Calculations on the lithium ruthenium fluoride Li2RuF6 [P42/mnm] with r²SCAN yield a spin polarisation of the current along its most favourable direction of 0.0 %, a largest altermagnetic band splitting of 0.00 eV, an average altermagnetic spin splitting of 0.000 eV and an energy gain of the most stable altermagnetic configuration over the lowest non-altermagnetic one of -0.7 meV per magnetic atom.

With r2SCAN+U, we obtain for the calcium titanium fluoride CaTiF5 [C2/c] a spin polarisation of the current along its most favourable direction of 0.0 %, a largest altermagnetic band splitting of 0.00 eV, an average altermagnetic spin splitting of 0.000 eV and an energy gain of the most stable altermagnetic configuration over the lowest non-altermagnetic one of -2.0 meV per magnetic atom.

With r²SCAN, we obtain for Mn2TlAsTe [P4/mmm] a spin polarisation of the current along its most favourable direction of 0.0 %, a largest altermagnetic band splitting of 0.00 eV, an average altermagnetic spin splitting of 0.000 eV and an energy gain of the most stable altermagnetic configuration over the lowest non-altermagnetic one of -3.2 meV per magnetic atom.

Calculations on the lithium osmium fluoride LiOsF6 [R-3] with r²SCAN yield a spin polarisation of the current along its most favourable direction of 0.0 %, a largest altermagnetic band splitting of 0.00 eV and an average altermagnetic spin splitting of 0.000 eV.

Calculations on β-cobalt(II) hydroxide with r²SCAN yield a spin polarisation of the current along its most favourable direction of 0.0 %, a largest altermagnetic band splitting of 0.00 eV and an average altermagnetic spin splitting of 0.000 eV.

With r2SCAN+U, we obtain for the nickel manganese tungsten oxide NiMnWO6 [P42nm] a spin polarisation of the current along its most favourable direction of 0.0 %, a largest altermagnetic band splitting of 0.00 eV, an average altermagnetic spin splitting of 0.000 eV and an energy gain of the most stable altermagnetic configuration over the lowest non-altermagnetic one of -12.5 meV per magnetic atom.

Calculations on IrOF3 [Cc] with r²SCAN yield a spin polarisation of the current along its most favourable direction of 0.0 %, a largest altermagnetic band splitting of 0.00 eV, an average altermagnetic spin splitting of 0.000 eV and an energy gain of the most stable altermagnetic configuration over the lowest non-altermagnetic one of -0.7 meV per magnetic atom.

Calculations on Gd3CTeBr2 [I4122] with r2SCAN+rVV10 yield a spin polarisation of the current along its most favourable direction of 0.0 %, a largest altermagnetic band splitting of 0.00 eV, an average altermagnetic spin splitting of 0.000 eV and an energy gain of the most stable altermagnetic configuration over the lowest non-altermagnetic one of -10.3 meV per magnetic atom.

Calculations on Na2Cu2Si4O11 [P-1] with r²SCAN yield a spin polarisation of the current along its most favourable direction of 0.0 %, a largest altermagnetic band splitting of 0.00 eV and an average altermagnetic spin splitting of 0.000 eV.

Calculations on VO(OH) [Pnma] with r²SCAN yield a spin polarisation of the current along its most favourable direction of 0.0 %, a largest altermagnetic band splitting of 0.00 eV, an average altermagnetic spin splitting of 0.000 eV and an energy gain of the most stable altermagnetic configuration over the lowest non-altermagnetic one of -115.5 meV per magnetic atom.

Calculations on CCoTS (Cu2CoSnS4) [I-42m] with r²SCAN yield a spin polarisation of the current along its most favourable direction of 0.0 %, a largest altermagnetic band splitting of 0.00 eV and an average altermagnetic spin splitting of 0.000 eV.

With r2SCAN+rVV10, we obtain for the lithium technetium iodide Li2TcI6 [R-3] a spin polarisation of the current along its most favourable direction of 0.0 %, a largest altermagnetic band splitting of 0.00 eV and an average altermagnetic spin splitting of 0.000 eV.

With r2SCAN+rVV10, we obtain for silver hexachlororhenate (Ag2ReCl6) [R-3] a spin polarisation of the current along its most favourable direction of 0.0 %, a largest altermagnetic band splitting of 0.00 eV and an average altermagnetic spin splitting of 0.000 eV.

With r2SCAN+rVV10, we obtain for CsYMnTe3 [Cmcm] a spin polarisation of the current along its most favourable direction of 0.0 %, a largest altermagnetic band splitting of 0.00 eV and an average altermagnetic spin splitting of 0.000 eV.

With r2SCAN+U, we obtain for the titanium technetium oxide TiTcO4 [P21/c] a spin polarisation of the current along its most favourable direction of 0.0 %, a largest altermagnetic band splitting of 0.00 eV, an average altermagnetic spin splitting of 0.000 eV and an energy gain of the most stable altermagnetic configuration over the lowest non-altermagnetic one of -84.7 meV per magnetic atom.

Calculations on Ca3Fe2O5Cl2 [I4/mmm] with r2SCAN+U+rVV10 yield a spin polarisation of the current along its most favourable direction of 0.0 %, a largest altermagnetic band splitting of 0.00 eV and an average altermagnetic spin splitting of 0.000 eV.

With r2SCAN+rVV10, we obtain for BaRuCl6 [R-3m] a spin polarisation of the current along its most favourable direction of 0.0 %, a largest altermagnetic band splitting of 0.00 eV and an average altermagnetic spin splitting of 0.000 eV.

Calculations on Ca2BiIrO6 [R-3] with r²SCAN yield a spin polarisation of the current along its most favourable direction of 0.0 %, a largest altermagnetic band splitting of 0.00 eV and an average altermagnetic spin splitting of 0.000 eV.

With r2SCAN+U, we obtain for ferrous oxide (FeO) [P21/c] a spin polarisation of the current along its most favourable direction of 0.0 %, a largest altermagnetic band splitting of 0.00 eV, an average altermagnetic spin splitting of 0.000 eV and an energy gain of the most stable altermagnetic configuration over the lowest non-altermagnetic one of -24.0 meV per magnetic atom.

With r2SCAN+U, we obtain for cesium hexachlorotungstate(V) (CsWCl6) [C2/c] a spin polarisation of the current along its most favourable direction of 0.0 %, a largest altermagnetic band splitting of 0.00 eV, an average altermagnetic spin splitting of 0.000 eV and an energy gain of the most stable altermagnetic configuration over the lowest non-altermagnetic one of -0.3 meV per magnetic atom.

Calculations on FeNF3 [R-3m] with r2SCAN+U yield a spin polarisation of the current along its most favourable direction of 0.0 %, a largest altermagnetic band splitting of 0.00 eV and an average altermagnetic spin splitting of 0.000 eV.

Calculations on the cadmium iron fluoride CdFeF5 [C2/c] with r2SCAN+U yield a spin polarisation of the current along its most favourable direction of 0.0 %, a largest altermagnetic band splitting of 0.00 eV, an average altermagnetic spin splitting of 0.000 eV and an energy gain of the most stable altermagnetic configuration over the lowest non-altermagnetic one of -0.3 meV per magnetic atom.

With r²SCAN, we obtain for Cs2KMoF6 [Fm-3m] a spin polarisation of the current along its most favourable direction of 0.0 %, a largest altermagnetic band splitting of 0.00 eV and an average altermagnetic spin splitting of 0.000 eV.

With r²SCAN, we obtain for MnFeO2(OH)2 [Fdd2] a spin polarisation of the current along its most favourable direction of 0.0 %, a largest altermagnetic band splitting of 0.00 eV, an average altermagnetic spin splitting of 0.000 eV and an energy gain of the most stable altermagnetic configuration over the lowest non-altermagnetic one of -65.3 meV per magnetic atom.